First-principles data

Crystal, Symmetry, Case, Method, Electron affinity [eV]
RbVF4·2H2O, "C2/c, No. 15", "(100)-oriented surface, half a plane of Rb termination above H, from the bulk band edges", DFT-HSE06, 1.89